Calculated properties

Crystal	Symmetry	Method	Result
tetragonal Cs2FH5Si	I4mm	DFT (r2SCAN)	mean atomic volume 18 A^3/atom
tetragonal Ca2Cu3Ga4Si	P-4m2	DFT (r2SCAN)	interband part of Im ε(ω) at a photon energy of 3 eV 14; interband part of Im ε(ω) at a photon energy of 5 eV 6.4
CaLa3Ni8	R3m	DFT (r2SCAN)	interband part of Im ε(ω) at a photon energy of 3 eV 18; interband part of Im ε(ω) at a photon energy of 5 eV 8.6
monoclinic H2O7Ti3	C2/m	r²SCAN+rVV10	volumetric mass density 3.12 g/cc
β-O5PV2	I4_1/amd	r²SCAN+U	V 3d partial density of states at the Fermi level per eV per V atom 0.19; P 3p partial density of states at the Fermi level per eV per P atom 0.001; O 2p partial density of states at the Fermi level per eV per O atom 0.016
C12H22O2	P21	r²SCAN+rVV10	DOS effective mass md* of the conduction band 5.7 m0; effective conduction band density of states (300 K) 3.4e+20 per cm³; energy distance from the lowest conduction band to the next 0.00 eV; hole effective mass 5.6 m0; effective hole mass for density of states calculations 7.4 m0; valence band effective density of states Nv at 300 K 5e+20 per cm³
monoclinic AgCl6Sn	C2/m	r²SCAN+rVV10	electron effective mass 7.90 m0
AgSnSbSe3	P21/m	r²SCAN+rVV10	band gap pressure coefficient -68.5 meV/GPa; calculated bandgap volume deformation potential αV 1.53 eV; calculated hydrostatic deformation potential of the lowest direct gap (dE/d ln V) 0.09 eV; modulus of hydrostatic compression 22.4 GPa
orthorhombic MgPdPt	Pnma	DFT (r2SCAN)	color coordinate L* 81; a* coordinate in CIELAB color space 1; CIELAB b* 4; C*ab 4
tetragonal AgCoPd4	P4/mmm	hybrid DFT (HSE06)	calculated band gap 0.0 eV
Li5AtCl4	P3m1	r²SCAN + spin-orbit coupling	VB spin splitting 0.00 meV; conduction-electron spin splitting 2 meV; spin-splitting coefficient αCB 0.13 eV Å
monoclinic CClF3O3S	P2_1/c	r²SCAN+rVV10	splitting of the top two valence bands 0.00 eV